MoNi<sub>3</sub>As<sub>3</sub> in Pmmn, No. 59 by r2SCAN+rVV10 (remark: the magnetic order is undecided) → net spin moment 0.00 Bohr magnetons per atom
ZnFe<sub>2</sub>S<sub>4</sub> in Ama2, No. 40 by HSE → maximum magnetic moment on an individual atom 3.76 μB, magnetization 0.00 T, energy advantage of parallel spin alignment over the best alternative arrangement -284 meV per magnetic atom
Mg<sub>2</sub>Sc<sub>2</sub>Ti<sub>5</sub>V<sub>6</sub>N<sub>15</sub> in C2/m, No. 12 by r²SCAN → average volume per atom 9.6 Å³ per atom
Ti<sub>2</sub>WO<sub>7</sub> in P2<sub>1</sub>/c, No. 14 by r2SCAN+rVV10 → volumetric mass density 5.99 g/cm³, energy relative to competing phases 21 meV per atom, atomization energy per atom 6.76 eV atom⁻¹
Ca3N2 in I4/m by r²SCAN → average volume per atom 23.7 Å³ per atom
La<sub>3</sub>Cu<sub>2</sub>O<sub>7</sub> in Cmcm, No. 63 by r2SCAN+U → maximum magnetic moment on an individual atom 0.72 μB, magnetization 0.00 T, energy advantage of parallel spin alignment over the best alternative arrangement -216 meV per magnetic atom
SrSn<sub>2</sub>Se<sub>5</sub> in P-1, No. 2 by r²SCAN → E<sub>form</sub> -0.83 eV atom⁻¹
TiSn<sub>2</sub>As<sub>4</sub> in C2/m, No. 12 by r2SCAN+rVV10 → net spin moment 0.00 Bohr magnetons per atom
Hf2TiO5 in Cmcm by r2SCAN+U → volumetric mass density 7.33 g/cm³, energy relative to competing phases 68 meV per atom
GaSb<sub>3</sub>O<sub>6</sub> in P2<sub>1</sub>, No. 4 by r2SCAN+rVV10 → E<sub>form</sub> -1.55 eV atom⁻¹
Ga2Sn2O5 in P21/c by r2SCAN+rVV10 → volumetric mass density 6.35 g/cm³, energy relative to competing phases 39 meV per atom, atomization energy per atom 4.83 eV atom⁻¹
NbInSn in Ama2 by r²SCAN → volumetric mass density 7.83 g/cm³, energy relative to competing phases 23 meV per atom, atomization energy per atom 4.14 eV atom⁻¹, density of states at the Fermi energy 0.12 per eV per atom
YBiO in P4/nmm, No. 129 by r2SCAN+rVV10 → E<sub>form</sub> -2.38 eV atom⁻¹
ScTa<sub>3</sub>N<sub>6</sub> in R3, No. 146 by r²SCAN → net spin moment 0.00 Bohr magnetons per atom
NiNbF<sub>8</sub> in P2<sub>1</sub>, No. 4 by r2SCAN+U+rVV10 → E<sub>form</sub> -2.72 eV atom⁻¹
CoAs in P4/nmm by r2SCAN+rVV10 → volumetric mass density 6.33 g/cm³, atomization energy per atom 4.03 eV atom⁻¹, density of states at the Fermi energy 0.349 per eV per atom; vs experiment: CoAs (Pnma): density = 8.22 g/cm³ (300 K)